According to r2SCAN+rVV10, a single Rh adatom on a 1-ML pseudomorphic Rh film on Cu(111) (remark: this method missed its lab check on metal adatoms; the slab's magnetism may be an artefact; the added element's arrangement is assumed) has an E_ads (vs. isolated atom, negative = bound) of -3.972 eV.
At the RPBE level, the Cu monomer on Ru(0001) with a quarter of the first-layer atoms replaced by Sb (remark: the same calculation in r2SCAN+rVV10 missed its lab check on metal adatoms; the added element's arrangement is assumed) shows an E_ads (vs. isolated atom, negative = bound) of -2.439 eV.